DFT results

Crystal	Case	Method	Remark	Result
amorphous Ga$_2$O$_3$ with an O vacancy	Δμ = 0 relative to ½O$_2$, E$_F$ = CBM, sample 5 with 180 atoms	HSE06	a learned potential made the glass; not checked against measurements	E$_{form}$,min + E$_{mig}$ (long-range), charge +2 5.27 eV
interstitial H in amorphous In-Ga-Zn-O with an In:Ga:Zn atomic ratio of 1:3:6	Δμ = 0 relative to ½H$_2$, E$_F$ = CBM, sample 8 with 154 atoms	HSE06	a learned potential made the glass; the activation energy is too high, to judge by measurements	E$_{form}$,min + E$_{mig}$ (long-range), charge +1 0.42 eV
V_O in amorphous In-Ga-Zn-O (In:Ga:Zn = 1:4:1 at. ratio)	Δμ = 0 relative to ½O$_2$, E$_F$ = CBM, sample 6 with 174 atoms	HSE06	a learned potential made the glass; not checked against measurements; the highest saddle's energy is only estimated	E$_{form}$,min + E$_{mig}$ (long-range), charge +2 4.94 eV
V_O in amorphous In-Ga-Zn-O (In:Ga:Zn = 4:1:1 at. ratio)	Δμ = 0 relative to ½O$_2$, E$_F$ = CBM, sample 2 with 174 atoms	r2SCAN	a learned potential made the glass; not checked against measurements; the highest saddle's energy is only estimated; corrected for the glass's own relaxation	E$_{form}$,min + E$_{mig}$ (long-range), charge +2 3.00 eV
V_O in amorphous In-Ga-Zn-O (In:Ga:Zn = 4:2:3 at. ratio)	Δμ = 0 relative to ½O$_2$, E$_F$ = CBM, sample 3 with 168 atoms	HSE06 (relaxed in HSE06)	a learned potential made the glass; not checked against measurements; corrected for the glass's own relaxation	E$_{form}$,min + E$_{mig}$ (long-range), charge +2 3.33 eV
hydrogen interstitial defect in a-In-Ga-O, In/Ga = 1/5	mean over samples, E$_F$ = E$_c$, versus ½H$_2$	r2SCAN	a learned potential made the glass; the activation energy is too high, to judge by measurements	E$_{form}$,min + E$_{mig}$ (long-range), charge +1 0.62 eV
H at an interstitial site in low-density amorphous InGaZnO$_4$, ρ = 5.24 g cm⁻³	Δμ = 0 relative to ½H$_2$, E$_F$ = CBM, sample 6 with 168 atoms	HSE06	a learned potential made the glass; the activation energy is too high, to judge by measurements	E$_{form}$,min + E$_{mig}$ (long-range), charge +1 0.60 eV
an O vacancy in amorphous In-Ga-Zn oxide (In:Ga:Zn = 1:2:1)	171-atom sample no. 3, Fermi level at the conduction band minimum, against ½O2	HSE06	a learned potential made the glass; not checked against measurements; the highest saddle's energy is only estimated; corrected for the glass's own relaxation	E$_{form}$,min + E$_{mig}$ (long-range), charge +2 4.10 eV